When Ge1 Mo1 Si1 (I4mm) is calculated with r²SCAN, the shear modulus G is 173 GPa and the Young's modulus of elasticity is 401 GPa.

When LiMn6Ge4Bi2 (Amm2) is calculated with r²SCAN, the cell volume per atom is 18 Å3/atom.